First-principles data

An ordered monolayer of the thiol C12H10S (R-SH → RS* + ½ H2, R = biphenyl-4-yl) on clean Mo(110) (molecules packed at 4.77 per nm², 2 to a cell) was studied in rev-vdW-DF2 (remark: this kind of calculation missed its lab check; such changes were mostly too negative), where its WF shift vs. uncoated substrate equals -1.65 eV.
Within BEEF-vdW on rev-vdW-DF2 geometries, an ordered monolayer of the amine C12H27N (R-NH2 → RNH2*, R = dodecyl) on clean (-111) surface of monoclinic ZrO₂ (molecules packed at 2.25 per nm², 1 to a cell) (remark: this kind of calculation missed its lab check; such changes were mostly too negative) is found to have a vacuum level shift ΔE_vac on coating, excluding band bending of -1.32 eV.
Within r²SCAN+rVV10 on rev-vdW-DF2 geometries, an ordered monolayer of the phosphonic acid C6H6F9O3P (R-PO(OH)2 → RPO3H* + H*, R = 1H,1H,2H,2H-perfluorohexyl, H* on a surface anion) on clean α-Al₂O₃(0001) surface (molecules packed at 2.56 per nm², 1 to a cell) (remark: this kind of calculation missed its lab check; such changes were mostly too negative; protons moved, so the layer isn't quite the equation's product; includes a rearrangement of the surface) is found to have a vacuum level shift ΔE_vac on coating, excluding band bending of 0.56 eV.
Within BEEF-vdW on rev-vdW-DF2 geometries, an ordered monolayer of the carboxylic acid C12H24O3 (R-COOH → RCOO* + H*, R = 11-hydroxyundecyl, H* on a surface anion) on bare Cu2O(111) (3.23 molecules per nm², 1 per cell) (remark: this kind of calculation missed its lab check; such changes were mostly too negative; a non-stoichiometric surface may be more stable; protons moved, so the layer isn't quite the equation's product; includes a rearrangement of the surface) is found to have a vacuum level shift ΔE_vac on coating, excluding band bending of -1.05 eV.
Within rev-vdW-DF2, an ordered monolayer of the carboxylic acid C19H38O2 (R-COOH → RCOO* + ½ H2, R = octadecyl) on clean Ir(111) (molecules packed at 5.24 per nm², 1 to a cell) (remark: this kind of calculation missed its lab check; such changes were mostly too negative) is found to have a WF shift vs. uncoated substrate of -2.41 eV.
An ordered monolayer of the carboxylic acid C3H6O2 (R-COOH → RCOO* + ½ H2, R = ethyl) on bare Cu(111) (4.55 molecules per nm², 1 per cell) was studied in rev-vdW-DF2 (remark: this kind of calculation missed its lab check; such changes were mostly too negative), where its WF shift vs. uncoated substrate equals -1.07 eV.
Within r²SCAN+rVV10 on rev-vdW-DF2 geometries, an ordered monolayer of the phosphonic acid C4H11O3P (R-PO(OH)2 → RPO3H* + H*, R = butyl, H* on a surface anion) on clean anatase TiO₂(101) surface (molecules packed at 2.58 per nm², 1 to a cell) (remark: this kind of calculation missed its lab check; such changes were mostly too negative) is found to have a vacuum level shift ΔE_vac on coating, excluding band bending of -1.31 eV.
An ordered monolayer of the thiol C11H24OS (R-SH → RS* + H*, R = 11-hydroxyundecyl, H* on a surface anion) on clean (-111) surface of monoclinic HfO₂ (molecules packed at 4.58 per nm², 2 to a cell) was studied in r²SCAN+rVV10 on rev-vdW-DF2 geometries (remark: this kind of calculation missed its lab check; such changes were mostly too negative; protons moved, so the layer isn't quite the equation's product), where its vacuum level shift ΔE_vac on coating, excluding band bending equals 0.53 eV.
Within r²SCAN+rVV10 on rev-vdW-DF2 geometries, an ordered monolayer of the thiol C8H18S (R-SH → RS* + H*, R = octyl, H* on a surface anion) on adsorbate-free AlN(10-10) (molecules packed at 3.24 per nm², 1 to a cell) (remark: this kind of calculation missed its lab check; such changes were mostly too negative) is found to have a vacuum level shift ΔE_vac on coating, excluding band bending of -0.87 eV.
An ordered monolayer of the phosphonic acid C8H19O3P (R-PO(OH)2 → RPO3* + H2, R = octyl) on adsorbate-free TiN(100) (molecules packed at 4.48 per nm², 2 to a cell) was studied in optB88-vdW on rev-vdW-DF2 geometries (remark: this kind of calculation missed its lab check; such changes were mostly too negative; noisy by about 0.05 eV), where its WF shift vs. uncoated substrate equals 1.86 eV.
An ordered monolayer of the silanetriol C11H24O3Si (O-H* + R-Si(OH)3 → O-Si(OH)2R* + H2O, R = undec-10-enyl) on α-quartz SiO₂(0001) surface with a geminal silanol density of 9.7 nm⁻² (molecules packed at 4.87 per nm², 1 to a cell) was studied in r²SCAN+rVV10 on rev-vdW-DF2 geometries (remark: this kind of calculation missed its lab check; such changes were mostly too negative; the silanes aren't cross-linked; includes a rearrangement of the surface), where its vacuum level shift ΔE_vac on coating, excluding band bending equals -1.00 eV.
An ordered monolayer of the phosphonic acid C4H11O3P (R-PO(OH)2 → RPO3* + H2, R = butyl) on clean W(110) (molecules packed at 4.04 per nm², 2 to a cell) was studied in optB88-vdW on rev-vdW-DF2 geometries (remark: this kind of calculation missed its lab check; such changes were mostly too negative; noisy by about 0.05 eV), where its WF shift vs. uncoated substrate equals -1.67 eV.
An ordered monolayer of the alkyne C10H18 (Ge-H* + R-C≡CH → Ge-CH=CHR*, R = octyl) on H:Ge(100)-(2×1) with one Ge–H bond per dimer atom (molecules packed at 3.13 per nm², 1 to a cell) was studied in r²SCAN+rVV10 on rev-vdW-DF2 geometries (remark: this kind of calculation missed its lab check; such changes were mostly too negative), where its vacuum level shift ΔE_vac on coating, excluding band bending equals -0.78 eV.
An ordered monolayer of the carboxylic acid C12H24O2 (R-COOH → RCOO* + ½ H2, R = undecyl) on clean Ru(0001) (molecules packed at 5.29 per nm², 1 to a cell) was studied in r²SCAN+rVV10 on rev-vdW-DF2 geometries (remark: this kind of calculation missed its lab check; such changes were mostly too negative), where its WF shift vs. uncoated substrate equals -1.82 eV.
Within optB88-vdW on rev-vdW-DF2 geometries, an ordered monolayer of the carboxylic acid C5H10O2 (R-COOH → RCOO* + ½ H2, R = butyl) on clean Co(0001) (molecules packed at 4.76 per nm², 1 to a cell) (remark: this kind of calculation missed its lab check; such changes were mostly too negative; noisy by about 0.05 eV) is found to have a WF shift vs. uncoated substrate of -1.58 eV.